Computed values

Within r2SCAN, Ni7 Ti1 (space group Fm-3m, no. 225) is found to have a D(E) averaged from about 0.4 eV below to about 0.4 eV above E$_{F}$ of 0.952 states/eV per atom, a spin polarization around the Fermi energy of -64.33 % and a maximum site-projected spin moment of 0.975 Bohr magnetons. TaNbMoAl9 (space group Cm) was studied in r2SCAN, where its D(E) averaged from about 0.4 eV below to about 0.4 eV above E$_{F}$ equals 0.186 states/eV per atom, its spin polarization around the Fermi energy equals 16.13 % and its maximum site-projected spin moment equals 0.509 Bohr magnetons. Ir1 Li1 Sn4 (space group Fmmm, no. 69) was studied in PBEsol, where its D(E) averaged from about 0.4 eV below to about 0.4 eV above E$_{F}$ equals 0.239 states/eV per atom. Within WC, La2AgCu3Al4 (space group P-4m2) is found to have a D(E) averaged from about 0.4 eV below to about 0.4 eV above E$_{F}$ of 0.650 states/eV per atom. A Nb substitutional on Ta in Ga1 Mn2 Ta1 (space group Fm-3m, no. 225) (1 of 8 replaced) was studied in PBEsol, where its D(E) averaged from about 0.4 eV below to about 0.4 eV above E$_{F}$ equals 0.768 states/eV per atom, its spin polarization around the Fermi energy equals -74.16 %, its M$_{tot}$ per cell equals 15.74 Bohr magnetons and its maximum site-projected spin moment equals 1.158 Bohr magnetons. A Sn substitutional on Bi in Au7 Bi1 (space group Fm-3m, no. 225) (1 of 4 replaced) was studied in r²SCAN+D3(BJ)-ATM+SOC, where its D(E) averaged from about 0.4 eV below to about 0.4 eV above E$_{F}$ equals 0.334 states/eV per atom. Within PBEsol, Zn substituting for Al (next to 6 Al and 8 Ru) in Ru3CuAl4 (space group Pmmm) (1 in 16) is found to have a D(E) averaged from about 0.4 eV below to about 0.4 eV above E$_{F}$ of 0.384 states/eV per atom. Neutral antisite vanadium on the Ti sublattice in Co1 Fe1 Ti1 V1 (space group F-43m, no. 216) (supercell of 32 atoms) was studied in r2SCAN (remark: doubtful), where its D(E) averaged from about 0.4 eV below to about 0.4 eV above E$_{F}$ equals 0.774 states/eV per atom, its spin polarization around the Fermi energy equals 51.82 %, its M$_{tot}$ per cell equals 14.98 Bohr magnetons and its maximum site-projected spin moment equals 1.713 Bohr magnetons. A Sn substitutional on Si (6-fold site) in Si7 Zr10 (space group P-31m, no. 162) (1 of 21 replaced) was studied in HSE06, where its D(E) averaged from about 0.4 eV below to about 0.4 eV above E$_{F}$ equals 0.454 states/eV per atom. A neutral Si vacancy in NiSi2 (space group I4/mmm) (under -0.75% of biaxial strain in the (001) plane, 24-atom cell) was studied in LDA, where its D(E) averaged from about 0.4 eV below to about 0.4 eV above E$_{F}$ equals 0.278 states/eV per atom. Ge2 Si5 Sn7 (space group R3m, no. 160) was studied in PBEsol, where its D(E) averaged from about 0.4 eV below to about 0.4 eV above E$_{F}$ equals 0.114 states/eV per atom. Ga1 Ge1 Mn1 (space group P4/nmm, no. 129) was studied in PBEsol, where its D(E) averaged from about 0.4 eV below to about 0.4 eV above E$_{F}$ equals 0.589 states/eV per atom, its spin polarization around the Fermi energy equals -41.73 %, its Hill-averaged shear modulus G$_{H}$ equals 61.83 GPa, its Hill-averaged Young's modulus equals 160.2 GPa, its elastic modulus C$_{11}$ equals 176.4 GPa and its elastic modulus C$_{12}$ equals 128.3 GPa. N2 O1 Zr8 (space group C2/m, no. 12) was studied in r2SCAN, where its D(E) averaged from about 0.4 eV below to about 0.4 eV above E$_{F}$ equals 0.561 states/eV per atom. CaPt4Ge2 (space group P42/mnm) was studied in PBEsol, where its D(E) averaged from about 0.4 eV below to about 0.4 eV above E$_{F}$ equals 0.413 states/eV per atom. An Al substitutional on Ga in Au1 Ga1 Sn1 Zr1 (space group Pmmm, no. 47) (1 of 8 replaced) was studied in r2SCAN, where its D(E) averaged from about 0.4 eV below to about 0.4 eV above E$_{F}$ equals 0.401 states/eV per atom. body-centered cubic vanadium was studied in rVV10, where its D(E) averaged from about 0.4 eV below to about 0.4 eV above E$_{F}$ equals 1.653 states/eV per atom.